Calculated properties

Within DFT (LDA), the (010) facet of BiSb3S2Te4 [Cm] (4.2 Å thick film) is found to have a CBM depth below vacuum of 3.86 eV.